First-principles data

Within HSE06 hybrid DFT, Ta3Fe (#63) is found to have an electronic density of states near the Fermi level (within about 0.4 eV) of 0.543 states/eV per atom.
Within r2SCAN+rVV10, HfZrNi2Si2Ge2 (#25) (1 + 1 superlattice) is found to have an electronic density of states near the Fermi level (within about 0.4 eV) of 0.590 states/eV per atom.
Within rVV10, UCuSn (P63/mmc) is found to have a net magnetic moment μ of 0.9 μB/atom.
Pd2AlCu (#51) (2 + 2 superlattice) was studied in DFT (PBEsol), where its Debye temperature ΘD from the average sound velocity equals 371.1 K.
Within DFT (PBEsol), ScNbO4 (#18) is found to have a direction-averaged hole mass mh (harmonic mean) of 1.641 mₑ, a Voigt–Reuss–Hill shear modulus of 77.31 GPa, a Young's modulus E in the Hill approximation of 203.4 GPa, a frequency of the highest optical mode at Γ in the computed cell of 803.7 1/cm, a νH of 0.315 and a longitudinal acoustic velocity (polycrystalline average) of 7.705 km s⁻¹.
Within vdW-DF2, Na2TiAlTe4 (#164) (1 + 1 superlattice) is found to have an electronic density of states near the Fermi level (within about 0.4 eV) of 0.455 states/eV per atom, a spin polarization near the Fermi level of 73.05 % and a maximum site-projected spin moment of 0.871 Bohr magnetons.
TaCo4Cu (#216) was studied in MS2, where its R(589 nm) equals 63.26 %, its index of refraction at 589 nm equals 3.578, its extinction coefficient κ (λ = 589 nm) equals 4.242, its index of refraction at 193 nm equals 1.016 and its extinction coefficient κ (λ = 193 nm) equals 2.287.
Within r2SCAN meta-GGA, Ti2CoRhCu2 (C2/m) (2 + 2 superlattice) is found to have an average bond length from Co to its 10 closest atoms of 2.580 Å and an average bond length from Rh to its 10 closest atoms of 2.662 Å.